Q: What does GGA-PBEsol give for tetragonal (P42/nmc) ZrO2 with Al on 6.25% of the cation sites, Y on 6.25% of the cation sites and compensating vacancies on 3.12% of the O sites (stress-free, one quasi-random Zr28Al2Y2O62 cell) (remark: the same calculation in r2SCAN+rVV10 missed its lab check; a more distorted form of the stress-free polar phase is lower)?
A: The total energy relative to the ferroelectric orthorhombic phase (Pca21) is -54.0 meV per formula unit.

Q: What does GGA-PBEsol give for monoclinic (P21/c) HfO2 with Si on 6.25% of cation sites, the dopants filling adjacent cation planes in turn, normal to the polar phase's b axis (Hf30Si2O64 periodic cell, no epitaxial constraint, relaxed lattice) (remark: not checked against measurements)?
A: The total energy relative to the ferroelectric orthorhombic phase (Pca21) is -56.0 meV per formula unit.

Q: What does GGA-PBEsol give for monoclinic (P21/c) HfO2 with Al on 3.12% of the cation sites and Nb on 3.12% of the cation sites (stress-free, one quasi-random Hf30AlNbO64 cell) (remark: not checked against measurements)?
A: The total energy relative to the ferroelectric orthorhombic phase (Pca21) is -63.5 meV per formula unit.

Task: estimate the GGA-PBEsol result for Al,Si-codoped t-Hf0.5Zr0.5O2 (P42/nmc) with 6.25% Al and 3.12% Si on the cation sublattice and 1.56% of O sites vacant for charge compensation (σ = 0, single SQS configuration, Zr15Hf14Al2SiO63) (remark: the same calculation in r2SCAN+rVV10 missed its lab check; the polar phase is strongly distorted; the tetragonal cell is distorted, and is tetragonal only on average).
Answer: total energy relative to the ferroelectric orthorhombic phase (Pca21) -31.2 meV per formula unit

Task: estimate the LDA result for Pbca-phase ZrO2:Mo (Mo on 12.5% of cation sites) with compensating cation vacancies on 6.25% of cation sites (σ = 0, single SQS configuration, Zr26Mo4O64) (remark: not checked against measurements).
Answer: total energy relative to the ferroelectric orthorhombic phase (Pca21) 1.7 meV per formula unit

Task: estimate the r²SCAN result for Ti-doped m-Hf0.5Zr0.5O2 (P21/c), 6.25 cat% Ti (σ = 0, single SQS configuration, Hf15Zr15Ti2O64) (remark: not checked against measurements).
Answer: total energy relative to the ferroelectric orthorhombic phase (Pca21) -58.4 meV per formula unit

Q: What does r2SCAN+rVV10 give for tetragonal P42/nmc HfO2 with Sm substituting 6.25% of the cation sites and charge-compensating vacancies on 1.56% of the O sites (σ = 0, single SQS configuration, Hf30Sm2O63) (remark: this method missed its lab check; the tetragonal cell is distorted, and is tetragonal only on average)?
A: The total energy relative to the ferroelectric orthorhombic phase (Pca21) is 38.6 meV per formula unit.

Q: What does r2SCAN+rVV10 give for tetragonal (P42/nmc) HfO2 with Sm on 18.8% of the cation sites and compensating vacancies on 4.69% of the O sites (stress-free, one quasi-random Hf26Sm6O61 cell) (remark: this method missed its lab check; the polar phase is strongly distorted; the tetragonal cell is distorted, and is tetragonal only on average; nearer to cubic than to tetragonal)?
A: The total energy relative to the ferroelectric orthorhombic phase (Pca21) is -71.0 meV per formula unit.

Q: What does r²SCAN give for (Ga, Ta) co-doped monoclinic HfO2 (P21/c) with 12.5% Ga and 12.5% Ta on the cation sites (σ = 0, single SQS configuration, Hf24Ga4Ta4O64) (remark: not checked against measurements)?
A: The total energy relative to the ferroelectric orthorhombic phase (Pca21) is -60.1 meV per formula unit.

Q: What does r²SCAN give for antipolar orthorhombic (Pbca) ZrO2 with Nb on 12.5% of the cation sites and compensating vacancies on 3.12% of the cation sites (stress-free, one quasi-random Zr27Nb4O64 cell) (remark: not checked against measurements)?
A: The total energy relative to the ferroelectric orthorhombic phase (Pca21) is -10.5 meV per formula unit.

Q: What does HSE06 on r2SCAN+rVV10 geometries give for Ce-doped orthorhombic Pbcn Hf0.5Zr0.5O2 with 3.12% of cation sites doped (σ = 0, single SQS configuration, Zr16Hf15CeO64) (remark: not checked against measurements)?
A: The total energy relative to the ferroelectric orthorhombic phase (Pca21) is 21.3 meV per formula unit.

Task: estimate the r2SCAN+rVV10 result for monoclinic (P21/c) Hf0.5Zr0.5O2 with Ga on 12.5% of the cation sites and Ta on 12.5% of the cation sites (stress-free, one quasi-random Hf12Zr12Ga4Ta4O64 cell) (remark: not checked against measurements).
Answer: total energy relative to the ferroelectric orthorhombic phase (Pca21) -40.9 meV per formula unit